DFT results

[PET-OMAD-S (machine-learned potential)] V3N2 (R-3c), (0001) surface, 9.4 Å film: surface energy per unit area = 2.97 J/m2
[PET-OMAD-S+D3(BJ) (machine-learned potential)] Rb2NaIrBr6 (P-3m1, No. 164), (10-10) facet, d_slab = 6.4 Å: surface energy per unit area = 0.23 J/m2
[PET-OMat-S (machine-learned potential)] AuGa (P6_3/mmc, No. 194), (11-20) facet, d_slab = 5.8 Å: surface energy per unit area = 0.62 J/m2
[vdW-DF3-opt2] Ta5Mo4Pt (P4/mmm, No. 123), (110) facet, d_slab = 9.1 Å (remark: doubtful: it includes the strain energy of another functional's geometry): surface energy per unit area = 2.77 J/m2
[DFT (PBEsol)] Hf2C (R-3m), (11-20) surface, 4.9 Å film: surface energy per unit area = 2.93 J/m2
[PET-MAD-S 1.6 (machine-learned potential)] SrMgZnGe2 (I-4m2, No. 119), (100) facet, d_slab = 10.9 Å: surface energy per unit area = 1.02 J/m2
[DFT-LDA] Hf2NiC (Cmcm, No. 63), (110) facet, d_slab = 16.4 Å (remark: doubtful: it includes the strain energy of another functional's geometry): surface energy per unit area = 2.92 J/m2
[PET-OMAD-S (machine-learned potential)] Ba3Pd2Ga2 (Immm, No. 71), (010) facet, d_slab = 9.8 Å: surface energy per unit area = 0.48 J/m2